DFT results

With DFT (PBEsol), we obtain for a single Si adatom on Rh(100) (remark: not checked against measurements) an adatom binding energy relative to the free atom (negative = bound) of -7.133 eV.
With r2SCAN+rVV10, we obtain for a S adatom on Cu(110) (remark: not checked against measurements) an adatom binding energy relative to the free atom (negative = bound) of -5.226 eV.
Calculations on an individual tungsten adatom on a two-monolayer pseudomorphic silver film on Mo(110) with DFT (PBEsol) (remark: the same calculation in r2SCAN+rVV10 missed its lab check on metal adatoms; the adatom is metastable, as it's lower once it enters or rearranges the surface; the added element's arrangement is assumed) yield an adatom binding energy relative to the free atom (negative = bound) of -3.164 eV.
Calculations on one Co adatom on 0.25 ML O/Ru(0001) with RPBE (remark: the same calculation in r2SCAN+rVV10 missed its lab check on metal adatoms; functionals disagree on its spin; the added element's arrangement is assumed) yield an adatom binding energy relative to the free atom (negative = bound) of -2.907 eV.